[scalar-relativistic PBE0] isolated neutral Ge–Y diatomic system, vs. Ecm, classical scattering on the repulsive part of V(r), lowest state found (remark: not checked against measurements): momentum-transfer cross section (at 100 eV) = 4.42 Å², momentum-transfer cross section (at 300 eV) = 2.68 Å², momentum-transfer cross section (at 1000 eV) = 1.44 Å², momentum-transfer cross section (at 3000 eV) = 0.766 Å²
[LC-ωPBE-D3(BJ)/SMD//B3LYP-D4 with no outer waters] aqueous conversion of [VOCl2(OH)(H2O)]⁻ (distorted trigonal bipyramidal, doublet) to [VOCl2(OH)(H2O)2]⁻ (octahedral, doublet), water in the balanced reaction taken as liquid (remark: not checked against measurements): standard Gibbs energy change at 25 °C = 16.5 kJ/mol
[r2SCAN+rVV10] clean Ru(0001) surface, O atom (bonded to Ru, and to 2 Ru of the surface; one of 2 alike) of intact adsorbed RuO4, adsorbed at a surface density of 0.99 × 10¹⁴ per cm² (remark: partly dissociated, with a bond stretched by over 18%; at best metastable, as a reacted form is lower): bond length O-Ru = 2.05 Å, shortest bond length O-Ru (to the surface) = 2.03 Å, longest bond length O-Ru (to the surface) = 2.05 Å, height above the adsorbate-free surface's top heavy atom = 1.6 Å
[DD-PBE0 on HSE06 geometries] beta-silicon nitride, B-P pair (BSi–PSi), charge -1, spin 1/2, about C1 symmetry, nucleus: N with 1 B at 1.60 Å, 1 P at 1.67 Å and 1 Si at 1.76 Å, 1.67 Å from the atom with the most spin (remark: this charge is never the stable one): isotropic ¹⁴N hyperfine coupling a = 61.3 MHz, axial ¹⁴N hyperfine coupling b (A∥ = a + 2b) = 4.40 MHz, quadrupole coupling eQVzz/h of ¹⁴N = -2.53 MHz, net spin on the atom (in its Voronoi cell) = 0.099 electrons
[r2SCAN+rVV10] HexSH adsorbed on dried amorphous SiO2, with strained, exposed Si and 1.4 free OH per nm², molecular adsorbate, areal density 0.69 nm⁻² (remark: this method missed its lab check; one small patch, and a learned potential made the glass; the surface is metastable, as it has a lower form): adsorption energy (negative if bound) = -1.27 eV
[RPBE//r2SCAN+rVV10] initially unpassivated iridium (111) surface with bromine adsorbed to an areal density of 7.9 atoms/nm², removal of one surface atom as IrBr(g), in-plane supercell area: 0.76 nm2 (remark: not checked against measurements; an upper bound): removal energy (at the easiest site found, with any ligands taken from the surface) = 4.91 eV
[hybrid DFT (HSE06)] c-silicon, N interstitial (N_i), M_tot = 1 μ_B at q = 0, M_tot = 0 μ_B at q = -1, metastable state at q = -1 (remark: such values missed their lab check): relaxation energy (charge 0, from the geometry of charge -1) = 0.24 eV, Huang Rhys factor (charge 0, from the geometry of charge -1) = 12, effective phonon energy (charge 0, along the 0/-1 configuration coordinate) = 19 meV, relaxation energy (charge -1, from the geometry of charge 0) = 0.15 eV, Huang Rhys factor (charge -1, from the geometry of charge 0) = 8.9, effective phonon energy (charge -1, along the 0/-1 configuration coordinate) = 17 meV
[a collision-limit estimate on PBE0-D3(BJ)] gas-phase reaction InPhCl2 → InCl2 + Ph (remark: not checked against measurements): log10 of an upper bound on the high-pressure rate constant in s⁻¹ (200 °C) = -12.4, log10 of an upper bound on the high-pressure rate constant in s⁻¹ (300 °C) = -6.9, log10 of an upper bound on the high-pressure rate constant in s⁻¹ (400 °C) = -2.9
[rev-vdW-DF2] the reaction Al(CH3CH(CH2)CH3)3Cl* + Cu* → Al(CH3CH(CH2)CH3)2Cl* + Cu(CH3CH(CH2)CH3)* on Al-terminated θ-CuAl2(001) (remark: this method puts whole depositions too far uphill; the surface itself rearranges): reaction energy (each species adsorbed separately) = -0.36 eV
[r2SCAN+rVV10//rev-vdW-DF2] SiCH3* + H* → Si* + CH4* on PtSi(011) (Si termination, cell with b < a < c) (remark: the same calculation in rev-vdW-DF2 missed its lab check): activation barrier from the separately adsorbed reactants = 2.08 eV
[r2SCAN-D4/SMD//B3LYP-D4] wet chemical oxidation of the Si-Ge bond in SiGe (cluster model SiH(GeH3)(SiH3)-GeH3) by aqueous H2O2, stepwise oxidative pathway, 1 M etchant, 3 added explicit waters (remark: this method missed its lab check; the change with temperature is unreliable; ωB97M-V's barriers for Ge and SiGe are far above those from measured etch rates): log10 of the Eyring rate per bond in s⁻¹ (80 °C, 1 mol/L of etchant) = -3.2
[DFT (r2SCAN)] the (130) twin boundary in monoclinic HfO2 (remark: not checked against measurements; a lower structure may exist): grain boundary energy = 1.395 J/m², excess volume per area = 0.29 Å
[DFT (PBEsol)] tetragonal P42/nmc Hf0.5Zr0.5O2 with Sm substituting 18.8% of the cation sites and charge-compensating vacancies on 4.69% of the O sites, zero pressure, one Hf13Zr13Sm6O61 SQS (remark: the same calculation in r2SCAN+rVV10 missed its lab check; the tetragonal cell is distorted, and is tetragonal only on average; nearer to cubic than to tetragonal): mean static permittivity (at fixed strain) = 29.7, lowest principal static permittivity (at fixed strain) = 27.6, middle principal static permittivity (at fixed strain) = 29.3, highest principal static permittivity (at fixed strain) = 32.4
[DFT (r2SCAN)] amorphous In-Ga-Zn oxide (In:Ga:Zn = 1:1:4), O atom (bonded to 1 Ga and 3 Zn at 1.91 to 2.07 Å), defect-free, quenched sample 1 (remark: such values missed their lab check; a learned potential made the glass): quadrupole coupling C_Q of ¹⁷O = -1.35 MHz, field-gradient asymmetry η = 0.47
[HSE06 ΔSCF] Al2O3 on In3GaZn2O8 (both amorphous), Al atom (bonded to 5 O at 1.83 to 1.89 Å; 2.6 Å from the defect's centre; 4.9 Å into the amorphous Al2O3 from the interface) at interstitial H (charge +1; 4.1 Å into the amorphous Al2O3 from the interface) in a stack (remark: atoms' shifts narrowly missed their lab check; one small model of the interface; includes a wider rearrangement of the stack; the frozen core made Al's shifts 12% off in test molecules): core-level Al 2p binding-energy shift (relative to the same atom without the defect) = 0.54 eV
[transition-state theory on rev-vdW-DF2//r2SCAN+rVV10 (no better than guessing on published processes)] adsorbate-free Ru(0001) against model SiOCH (methylated a-SiO2, 2.8 Si-bound CH3 and 1.4 OH per square nanometre), initial uptake of bis(ethylcyclopentadienyl)ruthenium after the inhibitor trimethylamine (100 Pa; a full layer wherever it stays), at 10 Pa precursor (remark: this method missed its lab check on sticking probabilities; first steps on ideal surfaces, not a film's selectivity; one patch of a glass that a learned potential made; the slab may have a lower form; this approach missed its lab check on selectivity; uptake on Ru(0001) is rough; uptake on SiOCH may be too high): log10 of the uptake rate on Ru(0001) over that on SiOCH (250 °C) = 8.5, log10 of the uptake rate on Ru(0001) over that on SiOCH (350 °C) = 6.4
[HISS] O vacancy near the amorphous HfO2/amorphous InGa3Zn2O8 interface, with the Fermi level at the a-InGa3Zn2O8 VBM and O2 molecules as reference state, 4.0 Å into a-InGa3Zn2O8 from interface 2, bonds to 1 gallium and 3 indium (remark: one site in one model; the defect moves or rebonds away from this site; not converged with the cell's size; not checked against measurements): formation energy (charge +1) = -0.33 eV
[ωB97M-V//ωB97X-D3(BJ)] gaseous V, name: vanadium atom (remark: not checked against measurements; a ground state's spin is unsure): adiabatic ionization energy = 6.62 eV
[r2SCAN+rVV10//rev-vdW-DF2] reaction cyclo[CH(SiCl3)CHCHCHCH]* → (Cp)* + SiCl3* on Ni/Si-terminated NiSi(010) (axes b < a < c) (remark: the same calculation in rev-vdW-DF2 missed its lab check): activation barrier from the adsorbed reactant = 2.04 eV, energy of the transition state relative to the gas-phase reactant = -0.65 eV
[HSEsol] rutile tin dioxide, Y substitutional on Sn (YSn), lowest formation energy configuration for each q (remark: not checked against measurements): relaxation volume (charge +1, Fermi level at the valence band top) = 10.6 Å³, relaxation volume (charge +1, Fermi level at the conduction band bottom) = 19.1 Å³
[r2SCAN ΔSCF on HSE06 geometries] HfO2/SiO2 on Si(110), Si atom (bonded to 4 O at 1.60 to 1.64 Å; 4.0 Å from the defect's centre; 1.4 Å into the amorphous SiO2 from the Si/SiO2 interface at the channel's upper face) at a Si dangling bond (backed by three Si, a centre of the Pb family) (charge 0; spin moment 1 μB; 0.9 Å into the Si from the Si/SiO2 interface at the channel's upper face) in a stack (remark: atoms' shifts narrowly missed their lab check; one small model of the interface; the mean of any spin-split line; the frozen core made Si's shifts 12% too large in test molecules): core-level Si 2p binding-energy shift (relative to the same atom without the defect) = 0.06 eV
[LAK on r2SCAN geometries] glassy Ga2O3, O atom (bonded to 3 Ga; 2.88 Å from the defect) at an O vacancy (charge 0; the missing O was bonded to 3 Ga; nearest metals Ga at 1.5 Å, Ga at 1.6 Å, Ga at 2.2 Å, Ga at 3.4 Å and Ga at 3.5 Å) (remark: such values missed their lab check; a learned potential made the glass): quadrupole coupling C_Q of ¹⁷O = 5.68 MHz
[hybrid DFT (HSE06)] Ca-W co-doped m-Hf0.5Zr0.5O2 (P21/c), 6.25 cat% Ca and 6.25 cat% W, zero pressure, one Hf14Zr14Ca2W2O64 SQS (remark: not checked against measurements): calculated band gap (counting any defect levels) = 3.99 eV
[transition-state theory on rev-vdW-DF2//r2SCAN+rVV10] Cl-covered Nb(110) (0.8 Cl atoms per nm² on the terrace), etch step *Nb + *Cl → NbCl(g) (the Nb is an adatom, and takes Cl from the terrace), in-plane supercell area: 1.23 nm2 (remark: not checked against measurements; its electronic state is in doubt; the products lie above the transition state; the saddle may be that of another motion): log10 of the rate constant of crossing the barrier in s⁻¹ (25 °C) = 5.6, log10 of the rate constant of crossing the barrier in s⁻¹ (250 °C) = 8.6, log10 of the rate constant of crossing the barrier in s⁻¹ (600 °C) = 10.2